{"formula": "barium strontium lead oxide BaSr2PbO5", "sg": "#111", "xc": "WC", "remark": "doubtful: it includes the strain energy of another functional's geometry", "energy of mixing from Ba3PbO5 and Sr3PbO5 in the P-43m structure [meV/atom]": 4.329}
{"formula": "barium strontium lead oxide Ba2SrPbO5", "sg": "#111", "xc": "GGA-PBEsol", "remark": "doubtful: the cell and its end members may not have kept one structure", "energy of mixing from Ba3PbO5 and Sr3PbO5 in the P-43m structure [meV/atom]": 1.881}